{"formula": "intermetallic HfTi4Ta", "sg": "C2/m", "xc": "r2SCAN with spin–orbit coupling", "magnetic anisotropy energy density [MJ/m³]": 2.17, "E_MAE [meV per magnetic atom]": 0.38}
{"formula": "intermetallic Ni4Pt3Zn", "sg": "Pmma", "xc": "DFT-r2SCAN", "Ni 3d PDOS at EF (states/eV/Ni atom)": 0.92, "Pt 5d PDOS at EF (states/eV/Pt atom)": 0.49, "Zn 3d PDOS at EF (states/eV/Zn atom)": 0.010}
{"formula": "intermetallic MoNi3Zn2", "sg": "P4/mmm", "xc": "DFT-r2SCAN", "absorption cross section per particle volume (C_abs/V) for a small sphere immersed in water, 400 to 700 nm [μm²/μm³]": 15, "absorption cross section per particle volume (C_abs/V) for a small sphere immersed in water, 700 to 1350 nm [μm²/μm³]": 4.3}
{"formula": "ordered PdGa0.5Al0.5", "sg": "P2_1", "xc": "DFT-r2SCAN", "average Bader charge of Pd [e]": -1.16, "average Bader charge of Ga [e]": 0.50, "average Bader charge of Al [e]": 1.83}
{"formula": "C14 ZrFe2", "xc": "DFT-r2SCAN", "average interband ε₂ between 800 and 2500 nm": 39}
{"formula": "cobalt platinum sulfide Co2PtS4", "sg": "Fd-3m", "xc": "DFT-r2SCAN", "average QTAIM atomic volume of Co [Å3]": 9.1, "average QTAIM atomic volume of Pt [Å3]": 20.8, "average QTAIM atomic volume of S [Å3]": 17.1}
{"formula": "C20H28N8Na2NiO6", "sg": "P-1", "xc": "r2SCAN+rVV10", "principal component of the electric field gradient at the sodium site [×10²¹ V/m²]": 1.19, "asymmetry parameter η of the Na EFG tensor": 0.74, "abs(CQ) for Na [MHz]": 2.99, "maximum sodium nuclear quadrupole resonance (NQR) frequency [MHz]": 1.63, "principal component of the electric field gradient at the nickel site [×10²¹ V/m²]": 2.46, "asymmetry parameter η of the Ni EFG tensor": 0.36}
{"formula": "V4AuC2S", "sg": "P-6m2", "xc": "DFT-r2SCAN", "absorption cross section per particle volume (C_abs/V) for a small sphere immersed in water, 400 to 700 nm [μm²/μm³]": 18, "absorption cross section per particle volume (C_abs/V) for a small sphere immersed in water, 700 to 1350 nm [μm²/μm³]": 4.7}
{"formula": "cubic Laves phase YFe2", "xc": "DFT-r2SCAN", "number of electrons in occupied 4d states per Y atom": 2.4, "occupied Y 4d band centre relative to EF [eV]": -1.70, "number of electrons in occupied 3d states per Fe atom": 6.8, "occupied Fe 3d band centre relative to EF [eV]": -2.01}
{"formula": "intermetallic Sr2ZnIn7", "sg": "P-4m2", "xc": "DFT-r2SCAN", "calculated density [g/cc]": 6.25}
{"formula": "Y6RuPd5", "sg": "Cmmm", "xc": "DFT-r2SCAN", "number of electrons in occupied 4d states per Y atom": 2.0, "occupied Y 4d band centre relative to EF [eV]": -2.41, "number of electrons in occupied 4d states per Ru atom": 7.5, "occupied Ru 4d band centre relative to EF [eV]": -1.75, "number of electrons in occupied 4d states per Pd atom": 9.3, "occupied Pd 4d band centre relative to EF [eV]": -3.45}
{"formula": "ordered YSe0.25S0.75", "sg": "P6_3/mmc", "xc": "DFT-r2SCAN", "average Bader charge of Y [e]": 1.71, "average Bader charge of Se [e]": -1.53, "average Bader charge of S [e]": -1.76}
{"formula": "francium manganese selenide FrMn5Se8", "sg": "C2/m", "xc": "DFT-r2SCAN", "average Bader charge of Fr [e]": 0.81, "average Bader charge of Mn [e]": 1.19, "average Bader charge of Se [e]": -0.84}
{"formula": "C8H14O12Zn", "sg": "P-1", "xc": "r2SCAN+rVV10", "C11 [GPa]": 38.2, "C12 [GPa]": 15.4, "C13 [GPa]": 22.7, "C22 [GPa]": 32.1, "C23 [GPa]": 28.7, "C33 [GPa]": 88.7}
{"formula": "rubidium chromium tin oxide RbCrSnO4", "sg": "Pm", "xc": "r2SCAN with spin–orbit coupling", "magnetic anisotropy energy density [MJ/m³]": 0.097, "E_MAE [meV per magnetic atom]": 0.066}
{"formula": "strontium magnesium gold germanide SrMgAu2Ge", "sg": "Imm2", "xc": "DFT-r2SCAN", "Sr 4d PDOS at EF (states/eV/Sr atom)": 0.58, "Au 5d PDOS at EF (states/eV/Au atom)": 0.10, "Ge 4s PDOS at EF (states/eV/Ge atom)": 0.036, "Ge 4p PDOS at EF (states/eV/Ge atom)": 0.71}
{"formula": "lanthanum magnesium germanide LaMg6Ge2", "sg": "P4/mmm", "xc": "DFT-r2SCAN", "C11 [GPa]": 99.6, "C12 [GPa]": 32.8, "C13 [GPa]": 29.4, "C33 [GPa]": 89.6, "C44 [GPa]": 33.7, "C66 [GPa]": 47.7}
{"formula": "TiNbGa2", "sg": "P4/mmm", "xc": "DFT-r2SCAN", "atomic volume [Å³ per atom]": 15.8}
{"formula": "C10H12N2O6SZn", "sg": "C2/c", "xc": "r2SCAN+rVV10", "C46 [GPa]": -1.5}
{"formula": "intermetallic TiCo2Sn2", "sg": "Pmmn", "xc": "DFT-r2SCAN", "Fermi-level density of states [per eV per atom]": 0.29}
{"formula": "potassium cadmium platinum oxide K3Cd2PtO6", "sg": "C2/m", "xc": "DFT-r2SCAN", "μ0M [T]": 0.067, "degree of spin polarisation at the Fermi energy [%]": -99}
{"formula": "Y4Bi2PSe", "sg": "P2/m", "xc": "r2SCAN+rVV10", "average Bader charge of Y [e]": 1.74, "average Bader charge of Bi [e]": -1.68, "average Bader charge of P [e]": -2.02, "average Bader charge of Se [e]": -1.56}
{"formula": "AgIn3As2S2", "sg": "P-4m2", "xc": "r2SCAN+rVV10", "energy separation between the two highest valence bands [eV]": 0.00}
{"formula": "intermetallic Au4In3Sn", "sg": "Pmm2", "xc": "DFT-r2SCAN", "L*": 92, "CIE 1976 a* coordinate": 0.00, "yellowness (b*)": 0.00, "metric chroma C*ab": 0.00}